Computed values

Co8Ga (I4/mmm), (001) surface, 7.0 Å film by r²SCAN → DOS within ~0.2 eV of EF 0.704 states/eV per atom, spin polarisation near the Fermi level -49.77 %, largest atomic spin magnetic moment 1.971 μ_B
CsRbO (R3m, no. 160) by SevenNet-l3i5 (machine-learned potential) → enthalpy of formation -0.97 eV per atom
VMoRu6 (Amm2, no. 38) by HSE (remark: doubtful: it includes the strain energy of another functional's geometry) → excess enthalpy over a mechanical mixture of P63/mmc VRu3 and P63/mmc MoRu3 16.05 meV atom⁻¹
TmH3 (P63/mmc), (10-11) surface, 8.3 Å film by GGA-PBEsol (remark: doubtful: the cells may differ in a second way, such as a distortion that only some of them made, so their differences needn't come from the stated change) → specific surface energy 0.82 J/m²
VMoRu (P4/nmm, no. 129), chromium on the vanadium site, on 1 of 8 sublattice sites by r²SCAN → DOS within ~0.4 eV of EF 0.740 states/eV per atom
YbNiSb half-Heusler, neutral antimony antisite on the nickel site, calculated in a cell of 24 atoms by GGA-PBEsol → spin polarisation near the Fermi level -21.45 %, largest atomic spin magnetic moment 0.258 μ_B
BaMgAsH (P3m1, no. 156), (11-20) slab, 4.5 Å thick film by HSE → EA 1.90 eV
ZrCuGe (I4/mmm), Si substituting for Ge, 1 in 10 by GGA-PBEsol → substitution energy E_sub -0.21 eV
SnGe (Cm, no. 8) by r2SCAN+SOC → DOS within ~0.4 eV of EF 0.071 states/eV per atom
Mg3NbIr4 (P4/mmm, no. 123), tin on the magnesium site (site 3 of 3), on 1 of 12 sublattice sites by HSE → DOS within ~0.4 eV of EF 0.144 states/eV per atom
Ti6MoCo5 (Cmmm, no. 65) by vdW-DF-C09 (remark: doubtful: it includes the strain energy of another functional's geometry) → enthalpy of formation -0.41 eV per atom
Na2ScCrO4 (P2/m, no. 10), neutral oxygen vacancy (3-fold site), calculated in a cell of 32 atoms by PBEsol+DMFT → largest local d moment surviving at long times in the paramagnet 3.687 μ_B, largest instantaneous d-shell magnetic moment 3.785 μ_B
Mg5Rh6Bi (Cmmm, no. 65), (010) slab, 6.6 Å thick film by r²SCAN → specific surface energy 1.80 J/m²
Pt3Pd5 (R-3m, no. 166), neutral palladium vacancy (site 1 of 3), calculated in a cell of 32 atoms by HSE → DOS within ~0.4 eV of EF 1.078 states/eV per atom
FeSeO3F (P21/c, no. 14), sulfur on the oxygen site (site 1 of 3), on 1 of 24 sublattice sites by GGA-PBEsol (remark: not the ground state; doubtful: the cell isn't fully relaxed) → M_tot per cell 40 μ_B, largest atomic spin magnetic moment 3.896 μ_B
In2GaBP4 (Pm, no. 6), arsenic on the phosphorus site (site 4 of 4), on 1 of 16 sublattice sites by PET-OMat-S+D3(BJ) (machine-learned potential) → substitution energy E_sub -0.18 eV
UCuSb2 (P4/nmm), (101) surface, 3.9 Å film by GGA-PBEsol → magnetic moment 0.69 μB/atom
MnNi2, (001) surface slab, around 11 Å thick, {100} surface in the parent cubic setting, substitutional Pd on the outermost Mn sites by GGA-PBEsol → DOS within ~0.2 eV of EF 1.426 states/eV per atom, spin polarisation near the Fermi level -15.26 %, largest atomic spin magnetic moment 2.946 μ_B
Co4NiCu2 (R-3m, no. 166), (11-20) slab, 3.7 Å thick film by EAM (force field) → specific surface energy 2.11 J/m²
In7AlPSb7 (Pm, no. 6), mercury on the indium site (site 6 of 7), doped with 7.14% mercury by MS1 → DOS within ~0.4 eV of EF 0.390 states/eV per atom
TaNb3Mo (P-1), (100) surface, 10.3 Å film by HISS+SOC → DOS within ~0.2 eV of EF 0.765 states/eV per atom
NaSr2Ta3O9 (P-3m1, no. 164), neutral tantalum vacancy (site 1 of 2), 30-atom cell, μi = μi(pure element) by HSE (remark: doubtful: it includes the strain energy of another functional's geometry) → defect formation energy 5.27 eV
Co4PtNi3 (Pmma, no. 51) by r²SCAN → lattice parameter along the a axis 8.189 Å, length of lattice vector b 5.000 Å, c-axis lattice parameter 4.442 Å
In2Ga2BAs5 (I-4m2, no. 119), (100) slab, 7.9 Å thick film by LDA → EA 4.65 eV
Sc5Bi (Cmmm, no. 65), (100) slab, 8.9 Å thick film by r²SCAN → specific surface energy 1.05 J/m²
Au8Ag (I4/mmm, no. 139), (110) slab, 18.3 Å thick film by r²SCAN → work function φ 5.06 eV
Pt3Ag (I4/mmm), Zn substituting for Ag, 1 in 8 by r²SCAN → lattice parameter along the a axis 3.956 Å, c-axis lattice parameter 7.945 Å, mean dopant–neighbour distance over the 12 closest atoms 2.757 Å, change in average atomic volume -0.651 %
MoSi2-type Au2Al by vdW-DF → DOS within ~0.2 eV of EF 0.232 states/eV per atom, average vF 11.97 10⁵ m/s
TeSe2 (R-3m, no. 166), atomically thin sheet, 2 ML by rev-vdW-DF2 (remark: doubtful: the reference from which the result counts may be unsound) → ionization energy 5.69 eV
La5P4S (C2/m, no. 12), arsenic on the phosphorus site (site 1 of 2), on 1 of 12 sublattice sites by r²SCAN → lattice parameter along the a axis 7.396 Å, length of lattice vector b 21.38 Å, c-axis lattice parameter 4.275 Å, mean dopant–neighbour distance over the 6 closest atoms 3.056 Å, change in average atomic volume 0.465 %
Ge8SSe5Te2 (Pm), P substituting for Te (site 2 of 2), 1 in 4 by HSE → theoretical widest band gap in the vicinity of the Fermi level 0.991 eV, theoretical energy of the lowest unoccupied state relative to the highest occupied state 0.000 eV
MnRh3Ga2 (P-3m1, no. 164), (11-20) slab, 4.2 Å thick film by GGA-PBEsol → DOS within ~0.2 eV of EF 0.780 states/eV per atom, spin polarisation near the Fermi level 22.12 %, largest atomic spin magnetic moment 3.650 μ_B